According to GGA-PBEsol, KLiTlSb in R3m has a ΔEf of -0.4 eV atom⁻¹. According to r2SCAN+D3(BJ), triclinic Hg₃GeO₄ in P1, No. 1 ((100) biaxial strain, ε = -1.5%) (remark: doubtful) has an orientationally averaged effective hole mass (harmonic average) of 1.164 m_0. At the rev-vdW-DF2 level, trigonal Cu₃VO₄ in P3̄m1, No. 164 (constrained to the Cu₃PO₄ lattice) (remark: doubtful) shows an orientationally averaged effective hole mass (harmonic average) of 2.368 m_0. According to TM, orthorhombic RbCuMgS₂ in Cmme, No. 67 has a V/N of 23 Å^3/atom. According to PBEsol+DMFT, rhombohedral Sc₄IrCoPt₂ in R3̄m, No. 166 has a largest paramagnetic-state d-shell local moment at long times of 0.750 μ_B, an instantaneous d-shell moment (maximum over sites) of 1.533 μ_B and a quasiparticle mass enhancement of 1.661. According to r2SCAN+rVV10, trigonal HfZrMoSe₆ in P312, No. 149 has a V/N of 24 Å^3/atom. According to r2SCAN+rVV10, IrSi4O10 in P4/ncc has an orientationally averaged effective hole mass (harmonic average) of 3.398 m_0 and a largest local spin magnetic moment μ_spin of 1.464 μ_B. According to SevenNet-0 (machine-learned potential), monoclinic BaTa₂Sb₂O₁₁ in Cm, No. 8 (remark: without LO-TO splitting) has a maximum zone-center phonon frequency (no LO-TO splitting) of 947 cm⁻¹.